DFT results

With DFT-LDA, we obtain for the Pb3Si2C (100) surface (I-4m2) (film thickness 4.1 Å) a nearest-neighbor distance averaged over all atoms of 2.399 Å, a geometric slab thickness excluding atomic radii of 4.618 Å and a minimum atomic pair distance r_min of 2.137 Å. Calculations on an isolated sheet of nickel(II) selenide (NiSe) (P4/nmm) (1 monolayer) with PBE+D3(BJ) (remark: doubtful) yield a nearest-neighbor distance averaged over all atoms of 2.355 Å, a thickness t measured between outermost atomic centres of 3.014 Å and a lattice constant a of 3.619 Å.